Calculated properties

DFT-HSE06 gives orthorhombic intermetallic LaZn3 (space group Pmmn) (on the lattice of LaAl3) an electronic density of states near the Fermi level (within about 0.2 eV) of 0.687 states/eV per atom. WC predicts that BaAuIn2Si (space group I4mm) has an electronic density of states near the Fermi level (within about 0.2 eV) of 0.373 states/eV per atom. rMS-RPBEl gives rhombohedral intermetallic Sc4Au3In (space group R-3m) (at 4.5 GPa) an electronic density of states near the Fermi level (within about 0.2 eV) of 0.639 states/eV per atom. DFT-r2SCAN predicts that hexagonal intermetallic Ti4GaSn (space group P-6m2) has an electronic density of states near the Fermi level (within about 0.2 eV) of 0.908 states/eV per atom. HSE12 predicts that rhombohedral InAl4N3As2 (space group R3m) (on the lattice of InGa4N3As2) has an electronic density of states near the Fermi level (within about 0.2 eV) of 0.054 states/eV per atom. optB88-vdW gives tetragonal intermetallic MoRuCu (space group I4mm) (on the lattice of TaRuCu) an electronic density of states near the Fermi level (within about 0.2 eV) of 1.240 states/eV per atom and an average Fermi velocity of 2.085 10⁵ m/s. rVV10 gives 2H-vanadium disulfide an electronic density of states near the Fermi level (within about 0.2 eV) of 0.413 states/eV per atom, an electron spin polarization in an energy window around E_F of -53.36 % and a maximum atom-resolved spin moment of 0.785 μ_B. DFT-HSE06 predicts that orthorhombic intermetallic BaMgAg2Al (space group Imm2) has an electronic density of states near the Fermi level (within about 0.2 eV) of 0.491 states/eV per atom. MS0 gives tetragonal intermetallic YScIn6 (space group P4/mmm) an electronic density of states near the Fermi level (within about 0.2 eV) of 0.513 states/eV per atom. DFT-PBEsol gives trigonal intermetallic Ru3Rh2Ag (space group P3m1) an electronic density of states near the Fermi level (within about 0.2 eV) of 1.071 states/eV per atom, a G_Hill of 134.8 GPa, a modulus of elasticity (Hill average) of 346.1 GPa, a C11 of 524.4 GPa, a C12 of 182.9 GPa and a C13 of 132.9 GPa. DFT-r2SCAN gives cubic lanthanum indium silicide La2InSi (space group Fm-3m) an electronic density of states near the Fermi level (within about 0.2 eV) of 0.781 states/eV per atom, an average Fermi velocity of 4.107 10⁵ m/s, a direction-averaged Drude plasma frequency of 4.090 eV and a product of resistivity and electron mean free path, averaged over directions of 17.68 10⁻¹⁶ Ω m². DFT-HSE06 predicts that Y2RuZn2 (space group I4/mmm) (remark: doubtful) has an electronic density of states near the Fermi level (within about 0.2 eV) of 0.319 states/eV per atom. WC gives tetragonal iridium aluminum germanide Ir5Al4Ge (space group P4/mmm) (-2% uniaxial strain along [110]) an electronic density of states near the Fermi level (within about 0.2 eV) of 0.297 states/eV per atom. DFT-HSE06 gives monoclinic intermetallic Ru2PtCuAl2 (space group C2) an electronic density of states near the Fermi level (within about 0.2 eV) of 0.332 states/eV per atom. LAK predicts that ScTiAl4 (space group F-43m) (on the lattice of ScHfAl4) has an electronic density of states near the Fermi level (within about 0.2 eV) of 0.451 states/eV per atom. DFT-PBEsol gives trigonal Si3Ge2Sn (space group P3m1) (-2.4% uniaxial strain along [0001]) an electronic density of states near the Fermi level (within about 0.2 eV) of 0.094 states/eV per atom, an elastic strain energy of 6.014 meV atom⁻¹ and a stress along the uniaxial loading direction (positive for tension) of -3.445 GPa.